First-principles data

K3NbO4 (space group #2) by r2SCAN+rVV10 -> magnetic moment 0.00 μB per atom
Al3Sb4 (space group #160) by r2SCAN+rVV10 -> magnetic moment 0.00 μB per atom
Zr2Ru3Sb2 (space group #160) by r²SCAN -> magnetic moment 0.00 μB per atom
In3GaS4 (space group #6) by r2SCAN+rVV10 -> magnetic moment 0.00 μB per atom